Mo(110) with 3.6 Cl per nm² on its terrace, etch step *MoCl3 + *Cl → MoCl4(g) (the Mo is an adatom, and takes Cl from the terrace), 1.12 nm² cell by rev-vdW-DF2//r²SCAN+rVV10 (remark: not checked against measurements; a structure isn't fully relaxed; its electronic state is in doubt) -> ΔE to the adsorbed final state, prior to desorption 0.09 eV
Si(001) 2×1 surface with the first layer replaced by Ge, without co-adsorbates, reaction PHC(CH3)3* → PC(CH3)3* + H* (decomposition of an adsorbed fragment; the group's H moves to a surface Ge atom that is three or more bonds from its site, and its P atom bonds to a surface Ge atom that is two bonds from its site) at the two atoms of one dimer (Ge-PHC(CH3)3 and Ge-H), 2.36 nm² cell by RPBE//r²SCAN+rVV10 (remark: not checked against measurements) -> energy of the products relative to the reactants 0.33 eV